First-principles data

The band of the Si-O stretch of OH bonded to Hf and Si (one mode per cell) at the reacting site after the step O-H* + Hf(NEt2)4 → O-Hf(NEt2)3* + HNEt2 on alpha-cristobalite SiO2 (101) surface carrying 4.9 × 10¹⁴ single silanols/cm² (1.6 nm² cell) was studied in rev-vdW-DF2 (remark: such values missed their lab check in r2SCAN+rVV10; the product may have lower forms), where its harmonic wavenumber equals 844 cm⁻¹.